Calculated properties

Calculations on Ag3PSe4 (space group Pmn21, orthorhombic) (temperature: 300, carriers: electrons, doping: 19) with r2SCAN yield an effective POP energy of 14 meV and a longitudinal modulus M passed to AMSET of 58 GPa.